Calculated properties

Q: What does GGA-PBE give for SiC (R-3m) (+1.6% uniaxial strain along [11-20])?
A: The mean ε_trans is -0.195 %.

Q: What does GGA-PBEsol give for Rh?
A: The crystallographic density Dx is 12.66 g/cc, the average nearest-neighbor distance is 2.673 Å, the unit-cell edge length a is 3.780 Å and the mean distance between the rhodium site and the 12 closest atoms is 2.673 Å.
In experiments on it, the density is 12.42 g/cm³ (initial density of shock-test samples) and a = 3.804 Å (cF4).

Task: estimate the PBE0@PBE result for Ge2SbAsTe5 (P3m1) (+1% biaxial strain in the (0001) plane) (remark: doubtful: the step to a band edge, which was taken from another method's bands, may not hold here).
Answer: theoretical lowest direct bandgap 1.001 eV

Q: What does vdW-DF-C09 give for CoAlCu2 (P4mm) (on the lattice of CoNiCu2)?
A: The density of states N(E) averaged over approximately EF ± 0.2 eV is 0.739 states/eV per atom, the spin polarization P close to the Fermi level is -41.02 % and the largest local spin magnetic moment μ_spin is 0.469 μ_B.

Task: estimate the PBEsol+SOC result for rock-salt ZrN (Fm-3m).
Answer: density of states N(E) averaged over approximately EF ± 0.2 eV 0.335 states/eV per atom and ⟨vF⟩ 10.06 10⁵ m/s

Task: estimate the r²SCAN result for CoPt2NiAl4 (I4mm) (remark: doubtful: it includes the strain energy of another functional's geometry).
Answer: ΔEf -0.84 eV/atom

Task: estimate the SCAN result for ordered TiSi0.5Ge1.5 (Cm).
Answer: density of states N(E) averaged over approximately EF ± 0.2 eV 0.530 states/eV per atom

Task: estimate the SCAN result for Sn2SO5 (C2/m).
Answer: harmonic average of the effective mass of holes over crystal directions 1.317 m_0

Q: What does GGA-PBEsol give for ordered NaCl0.8Br0.2 (R-3m) (under biaxial strain of -1.2% in the (0001) plane)?
A: The harmonic average of the effective mass of holes over crystal directions is 1.114 m_0, the strain energy per atom is 1.244 meV per atom and the mean in-plane stress (negative in compression) is -0.536 GPa.

Q: What does PBE0 give for 4H-Ge (under biaxial strain of -4.5% in the (0001) plane)?
A: The theoretical lowest direct bandgap is 1.194 eV.

Q: What does SCAN give for NbSb2 (C2/m) (-3.6% biaxial strain in the (010) plane, other dimensions held)?
A: The density of states N(E) averaged over approximately EF ± 0.2 eV is 0.157 states/eV per atom.

Q: What does revTPSS give for MnCdSeTe (P3m1)?
A: The net spin moment is 1.24 μ_B/atom.

Q: What does LAK give for ZnSnO3 (C2/m) (+2% strain applied along the [010] axis) (remark: doubtful)?
A: The harmonic average of the effective mass of holes over crystal directions is 2.857 m_0.

Task: estimate the LDA result for ordered Si0.5Ge2.5N4 (Pm) (under biaxial strain of +1.5% in the (001) plane, other dimensions fixed).
Answer: harmonic average of the effective mass of holes over crystal directions 1.260 m_0

Task: estimate the PBE+U result for Sr2Pr2Fe4O11 (Cmmm).
Answer: mean atomic volume 12.8 A^3/atom

Task: estimate the GGA-PBEsol result for TaNbMo2Co8 (P3m1) (-1% uniaxial strain along [1-100]).
Answer: density of states N(E) averaged over approximately EF ± 0.4 eV 1.471 states/eV per atom, spin polarization P close to the Fermi level -2.88 %, largest local spin magnetic moment μ_spin 0.174 μ_B, strain energy per atom 1.431 meV per atom and tension-positive uniaxial stress -3.838 GPa

Q: What does GGA-PBEsol give for Tl2SnSe3 (P-1) (at the lattice parameters of K2SnSe3)?
A: The average electron effective mass is 0.43 m_0.

Task: estimate the GGA-PBEsol result for ScSr2TaO6 (Pmm2).
Answer: crystallographic density Dx 6.246 g/cc, average nearest-neighbor distance 2.120 Å, unit-cell edge length a 4.028 Å, cell parameter along the b axis 8.138 Å, length of lattice vector c 4.032 Å and mean distance between the strontium site and the 6 closest atoms 2.737 Å

Q: What does GGA-PBEsol give for BaAl2SnO6 (I-42m) (at the lattice parameters of SrAl2SnO6)?
A: The theoretical band gap Eg is 0.99 eV.

Task: estimate the GGA-PBE result for HfZrO4 (I-4m2) (remark: without LO-TO splitting).
Answer: ω_max(Γ) 617 cm^-1

Q: What does GGA-PBEsol give for Pt2Ni2GeSi3 (Pm) (-2.4% biaxial strain in the (010) plane)?
A: The longest Ni bond length in the first coordination shell is 2.834 Å and the ε⊥ (normal to the (010) plane) is 2.906 %.

Task: estimate the r²SCAN result for NaFeF3 (Cmcm) (spins alternating (010) planes) (remark: doubtful: it includes the strain energy of another functional's geometry).
Answer: energy difference E − E(FM start) -0.13 meV per Fe atom

Task: estimate the PET-MAD-S 1.6 (machine-learned potential) result for AuCu3Sn4 (C2/m).
Answer: G_VRH 28.29 GPa, Young's modulus (Voigt–Reuss–Hill average) 76.30 GPa, ν_VRH 0.348, isotropic aggregate VP 3.664 km/s, polycrystalline transverse sound velocity 1.767 km/s and θD from the mean sound velocity 218.8 K

Task: estimate the LDA result for AlBNAs (P-6m2).
Answer: mean atomic volume 16.4 A^3/atom